{"compound": "NiCo3Hf2", "space_group": "R-3m, rhombohedral", "method": "r2SCAN meta-GGA", "electronic DOS at the Fermi energy [per eV per atom]": 0.70}
{"compound": "RhRuNbTa", "space_group": "I-4m2, tetragonal", "method": "r2SCAN meta-GGA", "bare conduction-electron plasma energy Ep [eV]": 6.84, "smallest principal Drude plasma energy ħω_p [eV]": 6.35, "first (lowest) plasmon energy [eV]": 10.06, "solar absorptance of an opaque sample [%]": 37, "T_lum (film thickness 10 nm) [%]": 12, "width of the hyperbolic frequency range [eV]": 0.00}